Task: estimate the r²SCAN result for the Nb₃Ti/Al₂O₃ interface (remark: a learned potential made the glass; this method failed a lab check: effective work function on HfO₂).
Answer: effective work function 3.81 eV

Q: What does r²SCAN give for the Sc₃Mo/ZrO₂ interface (remark: a learned potential made the glass; this method failed a lab check: effective work function on HfO₂)?
A: The effective work function is 3.62 eV.

Q: What does r²SCAN give for the Os/ZrO₂ interface (remark: a learned potential made the glass; this method failed a lab check: effective work function on HfO₂)?
A: The effective work function is 4.46 eV.

Q: What does r²SCAN give for the W₃Lu/ZrO₂ interface (remark: a learned potential made the glass; this method failed a lab check: effective work function on HfO₂)?
A: The effective work function is 3.59 eV.

Q: What does r²SCAN give for the Pt₃Ir/Al₂O₃ interface (remark: a learned potential made the glass; this method failed a lab check: effective work function on HfO₂)?
A: The effective work function is 5.33 eV.

Q: What does r²SCAN give for the Al₃W/Al₂O₃ interface (remark: a learned potential made the glass; this method failed a lab check: effective work function on HfO₂)?
A: The effective work function is 3.81 eV.

Task: estimate the r²SCAN result for the AuSi/HfO₂ interface (remark: a learned potential made the glass; this method failed a lab check: effective work function on HfO₂).
Answer: effective work function 3.81 eV

Q: What does r²SCAN give for the PdZr/ZrO₂ interface (remark: a learned potential made the glass; this method failed a lab check: effective work function on HfO₂)?
A: The effective work function is 3.81 eV.

Q: What does r²SCAN give for the AgSr/SiO₂ interface (remark: a learned potential made the glass)?
A: The effective work function is 2.93 eV, the work function of the parted electrode is 2.48 eV and the unrelaxed work of separation is 2.04 J/m².

Task: estimate the r²SCAN result for the AuMg/Al₂O₃ interface (remark: a learned potential made the glass; this method failed a lab check: effective work function on HfO₂).
Answer: effective work function 3.44 eV

Q: What does r²SCAN give for the AuCu/ZrO₂ interface (remark: a learned potential made the glass; this method failed a lab check: effective work function on HfO₂)?
A: The effective work function is 4.44 eV.

Q: What does r²SCAN give for the Ni₃Pt/HfO₂ interface (remark: a learned potential made the glass; this method failed a lab check: effective work function on HfO₂)?
A: The effective work function is 4.54 eV.

Q: What does r²SCAN give for the BaTi/Al₂O₃ interface (remark: a learned potential made the glass; this method failed a lab check: effective work function on HfO₂)?
A: The effective work function is 3.26 eV.

Q: What does r²SCAN give for the Sb₃Mo/HfSiO₄ interface (remark: a learned potential made the glass; this method failed a lab check: effective work function on HfO₂)?
A: The effective work function is 4.46 eV.

Q: What does r²SCAN give for the Y₃Co/SiO₂ interface (remark: a learned potential made the glass)?
A: The effective work function is 3.21 eV and the work function of the parted electrode is 2.86 eV.

Task: estimate the r²SCAN result for the CuTi/ZrO₂ interface (remark: a learned potential made the glass; this method failed a lab check: effective work function on HfO₂).
Answer: effective work function 3.79 eV

Q: What does r²SCAN give for the CoSr/HfO₂ interface (remark: a learned potential made the glass; this method failed a lab check: effective work function on HfO₂)?
A: The effective work function is 3.23 eV.

Q: What does r²SCAN give for the PtTc/HfO₂ interface (remark: a learned potential made the glass; this method failed a lab check: effective work function on HfO₂)?
A: The effective work function is 4.60 eV.

Task: estimate the r²SCAN result for Ca3V on amorphous Al2O3 (remark: a learned potential made the glass; this method failed a lab check: effective work function on HfO₂).
Answer: effective work function 3.35 eV

Q: What does r²SCAN give for Pt3La on amorphous ZrO2 (remark: a learned potential made the glass; this method failed a lab check: effective work function on HfO₂)?
A: The effective work function is 4.23 eV.

Q: What does r²SCAN give for the Mg₃Ti/ZrO₂ interface (remark: a learned potential made the glass; this method failed a lab check: effective work function on HfO₂)?
A: The effective work function is 3.57 eV.

Q: What does r²SCAN give for IrSb on amorphous Al2O3 (remark: a learned potential made the glass; this method failed a lab check: effective work function on HfO₂)?
A: The effective work function is 4.62 eV.

Task: estimate the r²SCAN result for the NbTi/HfSiO₄ interface (remark: a learned potential made the glass; this method failed a lab check: effective work function on HfO₂).
Answer: effective work function 4.02 eV

Q: What does r²SCAN give for the Ru₃Cr/ZrO₂ interface (remark: a learned potential made the glass; this method failed a lab check: effective work function on HfO₂)?
A: The effective work function is 4.33 eV.

Task: estimate the r²SCAN result for the RhRu/SiO₂ interface (remark: a learned potential made the glass).
Answer: effective work function 4.32 eV, work function of the parted electrode 4.64 eV and unrelaxed work of separation 0.575 J/m²

Q: What does r²SCAN give for Cu3Ag on amorphous ZrO2 (remark: a learned potential made the glass; this method failed a lab check: effective work function on HfO₂)?
A: The effective work function is 4.05 eV.

Q: What does r²SCAN give for the NbW/HfO₂ interface (remark: a learned potential made the glass; this method failed a lab check: effective work function on HfO₂)?
A: The effective work function is 3.78 eV.

Q: What does r²SCAN give for the BaNi/SiO₂ interface (remark: a learned potential made the glass)?
A: The effective work function is 2.81 eV and the work function of the parted electrode is 2.30 eV.

Task: estimate the r²SCAN result for the AuPt/Al₂O₃ interface (remark: a learned potential made the glass; this method failed a lab check: effective work function on HfO₂).
Answer: effective work function 5.16 eV

Q: What does r²SCAN give for the MoPb/SiO₂ interface (remark: a learned potential made the glass)?
A: The effective work function is 4.04 eV, the work function of the parted electrode is 4.06 eV and the unrelaxed work of separation is 0.052 J/m².

Q: What does r²SCAN give for the Sn₃Ir/HfO₂ interface (remark: a learned potential made the glass; this method failed a lab check: effective work function on HfO₂)?
A: The effective work function is 4.14 eV.

Q: What does r²SCAN give for the PtRe/HfO₂ interface (remark: a learned potential made the glass; this method failed a lab check: effective work function on HfO₂)?
A: The effective work function is 4.49 eV.